DFT results

[HSE06 + one-dimensional multiphonon theory] monoclinic zirconium oxide, Zn_{Zr}, net spin 2 μB at charge +2 and 1 μB at charge +1 (remark: the same atoms are lower as another defect; one charge is never the lowest (negative U); the host also self-traps holes; from an extrapolated curve; such values missed their lab check badly, and real capture can be far faster): hole trapping cross-section at 300 K, direct multiphonon mechanism, trap charge +1 before capture = 1.5e-17 cm², hole trapping cross-section at 150 K, direct multiphonon mechanism, trap charge +1 before capture = 1.2e-18 cm², hole trapping cross-section at 450 K, direct multiphonon mechanism, trap charge +1 before capture = 4.9e-17 cm², direct multiphonon hole capture coefficient at 300 K for the defect in charge state +1 = 9.5e-11 cm³/s, Ea(σp) near 300 K, q = +1 before capture = 0.08 eV